Calculated properties

O3 adsorbed on amorphous SiO2 (OSiMe3: 2.1 nm⁻², OH: 2.1 nm⁻²), coverage 0.69 per nm², intact
functional: r²SCAN+rVV10
remark: not checked against measurements; one small patch, and a learned potential made the glass; the surface is metastable, as it has a lower form; at best metastable, as a reacted form is lower in r2SCAN+rVV10
adsorbate binding energy Eb (more negative = stronger binding): -0.33 eV

BHBr2 adsorbed on the Mo (111) facet
functional: r²SCAN+rVV10//rev-vdW-DF2
remark: the same calculation in rev-vdW-DF2 missed its lab check
adsorption energy ΔE_ads (exothermic negative): -3.21 eV
formation energy referenced to gas-phase HBr, BH3 and H2: -4.77 eV

AlEt3 adsorbed on Si0.5Ge0.5(100)-(2×1), with one H on each dimer atom, coverage 0.82 per nm², intact
functional: r²SCAN+rVV10
remark: not checked against measurements; one random arrangement of the alloy; counts from the monomer, though the vapour can be largely dimers; at best metastable, as a reacted form is lower in r2SCAN+rVV10
adsorbate binding energy Eb (more negative = stronger binding): -0.73 eV

H2* on Ru(0001) at an acac precoverage of 1.9 nm⁻², 1.59 nm² cell, acac: acetylacetonate
functional: rev-vdW-DF2
remark: this method missed its lab check on clean surfaces; an adsorbed state may be short-lived
adsorption energy ΔE_ads (exothermic negative): -0.45 eV

atomic O adsorbed on fluorinated β-Ga2O3(010), with 2.9 terminal F and 8.7 bridging F per nm², coverage 0.73 per nm²
functional: RPBE-D3//r²SCAN+rVV10
remark: not checked against measurements; the surface is metastable, as it has a lower form; a bond of the surface opens
adsorbate binding energy Eb (more negative = stronger binding): -1.50 eV
adsorption energy relative to ½ O2: 1.39 eV

TaF5 on amorphous HfO2 with 6.7 OH/nm², coverage 0.84 per nm², intact
functional: ωB97M-V//r²SCAN+rVV10
remark: not checked against measurements; one small patch, and a learned potential made the glass; counts from the monomer, though the vapour can be largely dimers
adsorbate binding energy Eb (more negative = stronger binding): -2.52 eV

SiCl2 adsorbed on the Si-terminated CoSi2(111) surface precovered with 16.1 Si atoms/nm², 1.12 nm² cell
functional: r²SCAN+rVV10//rev-vdW-DF2
remark: the same calculation in rev-vdW-DF2 missed its lab check on clean surfaces
adsorption energy ΔE_ads (exothermic negative): -2.12 eV
E_ads − E_ads(clean surface), positive if weaker: 0.62 eV

SiMe3Cl adsorbed on bare Si(100), with buckled dimers (p(2×2)), coverage 0.85 per nm², intact
functional: HSE06-D3//r²SCAN+rVV10
remark: the same calculation in r2SCAN+rVV10 missed its lab check; at best metastable, as a reacted form is lower in r2SCAN+rVV10
adsorbate binding energy Eb (more negative = stronger binding): -0.83 eV

NH on clean RuAl(110), coverage 1.00 per nm², intact
functional: RPBE
remark: the same calculation in r2SCAN+rVV10 missed its lab check
adsorbate binding energy Eb (more negative = stronger binding): -4.49 eV

CH3NCH2/CoSi(100) with mixed Co/Si termination
functional: optB88-vdW//rev-vdW-DF2
remark: the same calculation in rev-vdW-DF2 missed its lab check
adsorption energy ΔE_ads (exothermic negative): -1.84 eV
formation energy referenced to gas-phase CH4, NH3 and H2: 1.21 eV

SiH4* on Ir(111) at an acac precoverage of 3.1 nm⁻², 1.61 nm² cell, acac: acetylacetonate
functional: optB88-vdW//rev-vdW-DF2
remark: the same calculation in rev-vdW-DF2 missed its lab check on clean surfaces; a pose with a barely broken bond is lower; an adsorbed state may be short-lived; it may split as it lands; the layer has a lower arrangement that the search missed; the search may have missed a lower arrangement of the layer
adsorption energy ΔE_ads (exothermic negative): -0.29 eV

XeF2 on amorphous Al2O3 with 7.2 OH/nm², coverage 0.90 per nm², intact
functional: RPBE-D3//r²SCAN+rVV10
remark: not checked against measurements; one small patch, and a learned potential made the glass; the surface is metastable, as it has a lower form; at best metastable, as a reacted form is lower in r2SCAN+rVV10
adsorbate binding energy Eb (more negative = stronger binding): -0.68 eV